DFT results

CsCl-type RhZn by r2SCAN => unscreened plasma energy of the conduction electrons 7.29 eV, ħω of the lowest plasmon 19.36 eV, localised surface plasmon Q factor (−ε_1/ε_2) for 633 nm light 0.07, solar absorptance of an opaque sample 35 %, luminous transmittance T_lum for a 10 nm thin film 33 %, avg. Im ε_inter for λ from 800 to 2500 nm 12